gas-phase protolysis WH2Cp2 + HBr → WHCp2Br + H2 by transition-state theory with Eckart tunneling on r²SCAN-D4//ωB97X-D3(BJ) (remark: the same calculation in ωB97M-V missed its lab check on rates) => log10 of the rate constant in cm³ molecule⁻¹ s⁻¹ (100 °C, high-pressure limit) -25.4, log10 of the rate constant in cm³ molecule⁻¹ s⁻¹ (200 °C, high-pressure limit) -22.7, log10 of the rate constant in cm³ molecule⁻¹ s⁻¹ (300 °C, high-pressure limit) -20.9, log10 of the rate constant in cm³ molecule⁻¹ s⁻¹ (400 °C, high-pressure limit) -19.7
Y substituted at the Ru position in non-crystalline Ru50Zr50, unweighted average over sites by RPBE on r²SCAN geometries (remark: the same calculation in r2SCAN missed its lab check; a learned potential made the glass; some hops differ from the host atom's; only 1 site gave a value; sites were chosen for an easy hop of the host's atom) => activation energy of the vacancy hop relative to Ru's own (barrier difference less binding) -0.91 eV
the reaction Rh(acac)(CO)2* + O* → Rh(CH3C(O)CHC(CH2)O)(CO)2* + OH* on Rh(100), acac: acetylacetonate by harmonic transition-state theory on rev-vdW-DF2 (remark: this method missed its lab check on barriers) => log10 of the forward rate constant in s⁻¹ (200 °C, per site at unit coverages) 3.8, log10 of the forward rate constant in s⁻¹ (300 °C, per site at unit coverages) 5.2, log10 of the forward rate constant in s⁻¹ (400 °C, per site at unit coverages) 6.3, log10 of the backward rate constant in s⁻¹ (300 °C, per site at unit coverages) 4.2
reaction Pt(CH3)(cod)* → Pt(cod)* + CH3* on Pt(111), cod: 1,5-cyclooctadiene by rev-vdW-DF2 (remark: this method missed its lab check) => activation barrier from the adsorbed reactant 0.45 eV
antipolar orthorhombic (Pbca) HfO2 with Y on 6.25% of the cation sites and Mo on 3.12% of the cation sites, stress-free, one quasi-random Hf29Y2MoO64 cell by LDA (remark: not checked against measurements) => energy relative to the polar Pca21 phase -18.3 meV per formula unit
ordered Hf0.5Zr0.5O2 (No. 7), rhodium substituting for hafnium (Rh(Hf)), polar orthorhombic phase, Hf and Zr in alternate (001) planes, charge -2, spin 1/2, about C1 symmetry, nucleus: Zr with 7 O at 1.96 to 2.29 Å, 3.49 Å from the atom with the most spin by HSE06 (remark: hardly checked against measurements for such a metal; the isotropic part is numerically unsure by about 3 MHz; the isotropic part lacks core polarization) => principal ⁹¹Zr hyperfine value (smallest in size) 0.48 MHz, principal ⁹¹Zr hyperfine value (middle in size) 1.33 MHz, principal ⁹¹Zr hyperfine value (largest in size) 2.07 MHz
pristine Pd(111), ordered monolayer of the amine C18H39N (R-NH2 → RNH2*, R = octadecyl), surface density 4.36 molecules per nm², 2 in each cell by rev-vdW-DF2 (remark: this kind of calculation missed its lab check; r2SCAN+rVV10's magnetism here may be an artefact; such tilts were far too large) => mean tilt of the tails from the surface normal 40 degrees
bare Cu(111) surface, reaction H2O → OH* + H* (dissociative adsorption), slab model with a 0.88 nm² lateral cell by r²SCAN+rVV10 (remark: not checked against measurements) => adsorption energy before reaction (negative if bound) -0.43 eV, reaction energy (from the separated reactants to the product) -0.57 eV, reaction energy (from the separated reactants to the product, at the best site found) -0.64 eV
the aqueous oxidation of the Al-P bond of AlCl2(H2O)-PH2 (a cluster model of AlP) by H2O2, 3 further explicit waters, etchant at 1 mol/L, multistep oxidation by DLPNO-CCSD(T)/CBS//B3LYP-D4 plus ωB97M-V/SMD solvation (remark: this method missed its lab check; the change with temperature is unreliable; the metal has fewer neighbors than in many solids, so may react far more easily than its film; the metal may hold too few waters; ωB97M-V's barriers on metals are below measured ones) => log10 of the Eyring rate per bond in s⁻¹ (80 °C, 1 mol/L of etchant) 3.0
α-quartz SiO2(10-10) with 7.6 vicinal silanols per 100 Å², etch step (*O)2Si(OH)2 + H2O(g) → (*O)Si(OH)3 + *OH (H2O breaking the Si-O back bond, with a neighbouring group of the surface as the proton's relay; once the site has reacted with 1 H2O), simulation box with 1.31 nm² in-plane area by RPBE//r²SCAN+rVV10 (remark: r2SCAN+rVV10 missed its lab check on barriers; a higher saddle may lie on the way) => activation barrier (from the adsorbed state) 1.88 eV, transition-state energy (relative to the separated reactants) 1.55 eV, reverse barrier 1.23 eV
Al(N)3 dangling-bond defect near the interfaces of Si3N4 with the polar faces of Al0.25Ga0.75N, 0.7 Å into the Al0.25Ga0.75N from interface 1, the metal face, (0001), of Al0.25Ga0.75N against Si3N4, total charge 0, reaction: Al• + H2 → Al-H + H by r²SCAN+rVV10 (remark: one path at one site in one model; not checked against measurements) => reaction energy from separated reactants to separated products 1.00 eV
beta-Ga2O3 (No. 12), calcium substituting for gallium (Ca(Ga)), charge +1, spin 1, on the Ga site with 6 O at a mean 2.00 Å, about C1 symmetry, nucleus: O with 3 Ga at 1.84 to 1.98 Å, 2.73 Å from the atom with the most spin by r²SCAN on HSE06 geometries (remark: in a test radical the isotropic part was over 25% off the all-electron value) => isotropic ¹⁷O hyperfine coupling a -13.1 MHz, axial ¹⁷O hyperfine coupling b (A∥ = a + 2b) -11.2 MHz
O interstitial at the a-SiO2/a-InGaZnO4 interface, structural model 2, 5.1 Å into the amorphous SiO2 from interface 1, bonded to 2 Si at charge 0, Fermi level at the VBM of amorphous InGaZnO4, against O2 molecules by HISS (remark: one site in one model; the defect moves or rebonds away from this site; not checked against measurements) => formation energy (charge 0) 1.04 eV
gaseous SiI(OMe)2, name: iododimethoxosilicon by binary-encounter-Bethe (BEB) theory on G0W0 levels//ωB97X-D3(BJ) (remark: this method missed its lab check) => peak total electron-impact ionization cross section 17.8 Å²
HfN (No. 225), free-standing (110) slab, 1.75 nm thick,, 11-atomic-layer film with current flowing along [1-10] at 300 K by PBEsol on rescaled r²SCAN geometries (remark: not checked against measurements) => ballistic conductance per width 20.3 G₀/nm, ballistic conductance per cross-sectional area 0.900 ×10¹⁵ S/m², ratio to the bulk's ballistic conductance per area 0.769, ratio to the bulk's conductivity (at the same constant relaxation time) 0.504, share of the ballistic conductance in the majority spin channel 55 %
AlN(10-10), with one OH on each top Al and one H on each top N, etch step *Al + *NH2 + HBr(g) → *Al-Br + NH3(g) (HBr turning NH2 into NH3; once the site has reacted with 1 HBr), 0.93 nm² cell by RPBE//r²SCAN+rVV10 (remark: not checked against measurements; other bonds change too; the surface is metastable, as it has a lower form) => reaction energy (from the separated reactants to the separated products, at the best site found) 0.36 eV